First-principles data

Crystal  System  Theory  Remark  Result
gaseous TaFCl2  name: dichlorofluorotantalum  G0W0@ωB97X-D3(BJ)//ωB97X-D3(BJ)  not checked against measurements; a ground state's spin is unsure; spin-contaminated  binding energy of occupied level 1 (counted from the highest, with levels of like energy grouped) 7.7 eV; binding energy of occupied level 2 (counted from the highest, with levels of like energy grouped) 12.7 eV; binding energy of occupied level 3 (counted from the highest, with levels of like energy grouped) 13.1 eV; binding energy of occupied level 4 (counted from the highest, with levels of like energy grouped) 13.7 eV; binding energy of occupied level 5 (counted from the highest, with levels of like energy grouped) 14.5 eV; binding energy of occupied level 6 (counted from the highest, with levels of like energy grouped) 16.2 eV
gaseous Mo(CO)2(NO)  name: dicarbonyl(nitrosyl)molybdenum  G0W0@ωB97X-D3(BJ)//ωB97X-D3(BJ)  not checked against measurements  binding energy of occupied level 1 (counted from the highest, with levels of like energy grouped) 7.0 eV; binding energy of occupied level 2 (counted from the highest, with levels of like energy grouped) 8.4 eV; binding energy of occupied level 3 (counted from the highest, with levels of like energy grouped) 8.7 eV; binding energy of occupied level 4 (counted from the highest, with levels of like energy grouped) 9.1 eV; binding energy of occupied level 5 (counted from the highest, with levels of like energy grouped) 14.4 eV; binding energy of occupied level 6 (counted from the highest, with levels of like energy grouped) 14.8 eV
gaseous BiCl  name: bismuth monochloride  G0W0@ωB97X-D3(BJ)//ωB97X-D3(BJ)  not checked against measurements  binding energy of occupied level 1 (counted from the highest, with levels of like energy grouped) 8.5 eV; binding energy of occupied level 2 (counted from the highest, with levels of like energy grouped) 11.4 eV; binding energy of occupied level 3 (counted from the highest, with levels of like energy grouped) 11.8 eV; binding energy of occupied level 4 (counted from the highest, with levels of like energy grouped) 12.2 eV; binding energy of occupied level 5 (counted from the highest, with levels of like energy grouped) 17.5 eV; binding energy of occupied level 6 (counted from the highest, with levels of like energy grouped) 19.2 eV
gaseous AgCl(CO)  name: carbonylchlorosilver  G0W0@ωB97X-D3(BJ)//ωB97X-D3(BJ)  not checked against measurements  binding energy of occupied level 1 (counted from the highest, with levels of like energy grouped) 10.0 eV; binding energy of occupied level 2 (counted from the highest, with levels of like energy grouped) 10.5 eV; binding energy of occupied level 3 (counted from the highest, with levels of like energy grouped) 12.8 eV; binding energy of occupied level 4 (counted from the highest, with levels of like energy grouped) 13.3 eV; binding energy of occupied level 5 (counted from the highest, with levels of like energy grouped) 13.6 eV; binding energy of occupied level 6 (counted from the highest, with levels of like energy grouped) 17.9 eV
gaseous Mo(NtBu)2(NMe2)  name: bis(tert-butylimido)(dimethylamido)molybdenum  G0W0@ωB97X-D3(BJ)//ωB97X-D3(BJ)  not checked against measurements  binding energy of occupied level 1 (counted from the highest, with levels of like energy grouped) 7.1 eV; binding energy of occupied level 2 (counted from the highest, with levels of like energy grouped) 8.3 eV; binding energy of occupied level 3 (counted from the highest, with levels of like energy grouped) 8.6 eV; binding energy of occupied level 4 (counted from the highest, with levels of like energy grouped) 9.6 eV; binding energy of occupied level 5 (counted from the highest, with levels of like energy grouped) 9.8 eV; binding energy of occupied level 6 (counted from the highest, with levels of like energy grouped) 9.9 eV
gaseous TaCl4(OSiH3)  name: tetrachloro(siloxo)tantalum  G0W0@ωB97X-D3(BJ)//ωB97X-D3(BJ)  not checked against measurements  binding energy of occupied level 1 (counted from the highest, with levels of like energy grouped) 11.1 eV; binding energy of occupied level 2 (counted from the highest, with levels of like energy grouped) 11.5 eV; binding energy of occupied level 3 (counted from the highest, with levels of like energy grouped) 11.6 eV; binding energy of occupied level 4 (counted from the highest, with levels of like energy grouped) 11.7 eV; binding energy of occupied level 5 (counted from the highest, with levels of like energy grouped) 12.3 eV; binding energy of occupied level 6 (counted from the highest, with levels of like energy grouped) 12.9 eV
gaseous GeMe3(SiMe3)  name: trimethyl(trimethylsilyl)germane  G0W0@ωB97X-D3(BJ)//ωB97X-D3(BJ)  -  binding energy of occupied level 1 (counted from the highest, with levels of like energy grouped) 8.9 eV; binding energy of occupied level 2 (counted from the highest, with levels of like energy grouped) 10.3 eV; binding energy of occupied level 3 (counted from the highest, with levels of like energy grouped) 11.0 eV; binding energy of occupied level 4 (counted from the highest, with levels of like energy grouped) 13.5 eV; binding energy of occupied level 5 (counted from the highest, with levels of like energy grouped) 13.8 eV; binding energy of occupied level 6 (counted from the highest, with levels of like energy grouped) 14.2 eV
gaseous AlCl2(OH2)  name: aquadichloroaluminium  G0W0@ωB97X-D3(BJ)//ωB97X-D3(BJ)  not checked against measurements  binding energy of occupied level 1 (counted from the highest, with levels of like energy grouped) 8.0 eV; binding energy of occupied level 2 (counted from the highest, with levels of like energy grouped) 11.4 eV; binding energy of occupied level 3 (counted from the highest, with levels of like energy grouped) 11.8 eV; binding energy of occupied level 4 (counted from the highest, with levels of like energy grouped) 11.9 eV; binding energy of occupied level 5 (counted from the highest, with levels of like energy grouped) 12.1 eV; binding energy of occupied level 6 (counted from the highest, with levels of like energy grouped) 12.8 eV
gaseous BaMe2  name: dimethylbarium  G0W0@ωB97X-D3(BJ)//ωB97X-D3(BJ)  -  binding energy of occupied level 1 (counted from the highest, with levels of like energy grouped) 6.7 eV
gaseous IrCl(PF3)  name: chloro(trifluorophosphine)iridium  G0W0@ωB97X-D3(BJ)//ωB97X-D3(BJ)  not checked against measurements  binding energy of occupied level 1 (counted from the highest, with levels of like energy grouped) 9.8 eV; binding energy of occupied level 2 (counted from the highest, with levels of like energy grouped) 10.0 eV; binding energy of occupied level 3 (counted from the highest, with levels of like energy grouped) 10.1 eV; binding energy of occupied level 4 (counted from the highest, with levels of like energy grouped) 10.9 eV; binding energy of occupied level 5 (counted from the highest, with levels of like energy grouped) 11.2 eV; binding energy of occupied level 6 (counted from the highest, with levels of like energy grouped) 11.9 eV
gaseous As(NMe2)3  name: tris(dimethylamino)arsine  G0W0@ωB97X-D3(BJ)//ωB97X-D3(BJ)  -  binding energy of occupied level 1 (counted from the highest, with levels of like energy grouped) 7.9 eV; binding energy of occupied level 2 (counted from the highest, with levels of like energy grouped) 8.0 eV; binding energy of occupied level 3 (counted from the highest, with levels of like energy grouped) 9.0 eV; binding energy of occupied level 4 (counted from the highest, with levels of like energy grouped) 10.2 eV; binding energy of occupied level 5 (counted from the highest, with levels of like energy grouped) 11.6 eV; binding energy of occupied level 6 (counted from the highest, with levels of like energy grouped) 12.2 eV
gaseous CaI  name: calcium monoiodide  G0W0@ωB97X-D3(BJ)//ωB97X-D3(BJ)  not checked against measurements  binding energy of occupied level 1 (counted from the highest, with levels of like energy grouped) 6.2 eV; binding energy of occupied level 2 (counted from the highest, with levels of like energy grouped) 9.2 eV; binding energy of occupied level 3 (counted from the highest, with levels of like energy grouped) 10.0 eV; binding energy of occupied level 4 (counted from the highest, with levels of like energy grouped) 19.7 eV
gaseous SiCl3(hfac)  name: trichloro(hexafluoroacetylacetonato)silane  G0W0@ωB97X-D3(BJ)//ωB97X-D3(BJ)  -  binding energy of occupied level 1 (counted from the highest, with levels of like energy grouped) 11.2 eV; binding energy of occupied level 2 (counted from the highest, with levels of like energy grouped) 11.3 eV; binding energy of occupied level 3 (counted from the highest, with levels of like energy grouped) 12.2 eV; binding energy of occupied level 4 (counted from the highest, with levels of like energy grouped) 12.3 eV; binding energy of occupied level 5 (counted from the highest, with levels of like energy grouped) 12.6 eV; binding energy of occupied level 6 (counted from the highest, with levels of like energy grouped) 13.1 eV
gaseous SiClI  name: chloroiodosilylene  G0W0@ωB97X-D3(BJ)//ωB97X-D3(BJ)  -  binding energy of occupied level 1 (counted from the highest, with levels of like energy grouped) 9.5 eV; binding energy of occupied level 2 (counted from the highest, with levels of like energy grouped) 10.1 eV; binding energy of occupied level 3 (counted from the highest, with levels of like energy grouped) 10.4 eV; binding energy of occupied level 4 (counted from the highest, with levels of like energy grouped) 12.7 eV; binding energy of occupied level 5 (counted from the highest, with levels of like energy grouped) 12.8 eV; binding energy of occupied level 6 (counted from the highest, with levels of like energy grouped) 13.1 eV
gaseous ZrHCl  name: chlorohydridozirconium  G0W0@ωB97X-D3(BJ)//ωB97X-D3(BJ)  not checked against measurements  binding energy of occupied level 1 (counted from the highest, with levels of like energy grouped) 7.3 eV; binding energy of occupied level 2 (counted from the highest, with levels of like energy grouped) 7.6 eV; binding energy of occupied level 3 (counted from the highest, with levels of like energy grouped) 10.3 eV; binding energy of occupied level 4 (counted from the highest, with levels of like energy grouped) 11.8 eV; binding energy of occupied level 5 (counted from the highest, with levels of like energy grouped) 12.6 eV; binding energy of occupied level 6 (counted from the highest, with levels of like energy grouped) 24.1 eV
gaseous GaH2(NMe3)  name: dihydrido(trimethylamine)gallium  G0W0@ωB97X-D3(BJ)//ωB97X-D3(BJ)  not checked against measurements  binding energy of occupied level 1 (counted from the highest, with levels of like energy grouped) 6.4 eV; binding energy of occupied level 2 (counted from the highest, with levels of like energy grouped) 9.7 eV; binding energy of occupied level 3 (counted from the highest, with levels of like energy grouped) 10.2 eV; binding energy of occupied level 4 (counted from the highest, with levels of like energy grouped) 10.5 eV; binding energy of occupied level 5 (counted from the highest, with levels of like energy grouped) 13.3 eV; binding energy of occupied level 6 (counted from the highest, with levels of like energy grouped) 13.8 eV